First-principles data

zinc-blende BP, platinum at the boron position by DD-RSH-CAM → r_min(Pt–P), charge state q = 0 2.19 Å, off-center displacement of Pt (charge state 0) 0.23 Å, r_min(Pt–P), charge state q = -1 2.19 Å, off-center displacement of Pt (charge state -1) 0.19 Å